DFT results

## ordered Mg0.8Cd0.2S0.8Te0.2 [I4/m]
SG4 results
average electron effective mass: 0.33 m_e